First-principles data

EAM (force field) gives W₃Ta₂MoAl₂ (space group No. 6) a mean atomic volume of 17.2 Å3/atom.